First-principles data

When tetragonal K2PtBr4 in P4/mmm is calculated with r2SCAN+rVV10, the mass per unit volume is 4.33 g/cc, the formation energy ΔEcp relative to the most competing phases is 36 meV per atom and the cohesive energy per atom is 3.25 eV atom⁻¹.

We ran r2SCAN+rVV10 on Nb3Rh2Pb2 in I4/mmm and found that its cell volume per atom is 19.9 A^3/atom.

We ran effective-mass theory with HSE06 parameters and dopant level, in ionisation statistics on 2×10¹³ cm⁻³ Ge-doped GaAs with +0.4% lattice strain and found that its temperature at which carriers freeze out is 38.3 K.

When rhombohedral LuSc4N5 in R-3m is calculated with HSE06, the calculated smallest direct band-gap energy Eg,dir is 1.86 eV.

We ran VASP (PBE, initial state) on H2N–Si–O–Si–NH2 dimers at −2% strain and found that its ΔEB(N 1s) is -0.43 eV and its right-atom Si 2p BE shift is 0.87 eV.

We ran r2SCAN on tetragonal Nb2OsB2 in P4/mnc and found that its net magnetic moment μ is 0.00 μ_B/atom.

We ran r2SCAN on a (1 0 0) slab of B1 CeN and found that its r2SCAN activation energy for H2 dissociation from the gas phase is 0.17 eV, its DFT-r2SCAN reaction barrier for H2 dissociation from the adsorbed molecular precursor is 0.24 eV, its transition-state energy ETS for dissociative adsorption of H2 (r²SCAN) is 0.17 eV, its adsorption energy of intact H2 (r²SCAN) is -0.07 eV and its H2 dissociated-state energy with the fragments next to each other (r2SCAN meta-GGA) is -0.12 eV.

When elpasolite Cs2KGaF6 is calculated with r2SCAN, the net magnetic moment μ is 0.00 μ_B/atom.